Computed values

Task: estimate the HSE06 result for MnSe (space group P63/mmc) (remark: not the ground state).
Answer: theoretical band gap 0.00 eV
Measurements on MnSe (NaCl type, Fm-3m) find a band gap of 2.5 eV.

Task: estimate the PBEsol result for a sheet of HfZrSe4 (-3% uniaxial strain along a shortest lattice vector) (remark: doubtful: the gap is so narrow that the bands may be crossed or inverted).
Answer: theoretical band gap 0.04 eV